First-principles data

Ir in Fm-3m, cleavage through a sheet of interstitial H in the (111) plane, 31.27 H per nm² or 2 per primitive cell of the plane, neutral cell, cut between atomic planes 2.22 Å apart; RPBE on rescaled r2SCAN geometries (remark: not checked against measurements; the guests by themselves already part the crystal); W_sep(with H) − W_sep(pure) per H atom for rigid cleavage -0.89 eV; critical stress σc for rigid cleavage, estimated at the r²SCAN peak-stress opening -1.03 GPa; relative change in peak traction compared with the pure crystal, estimated at the r2SCAN peak opening -102.7 %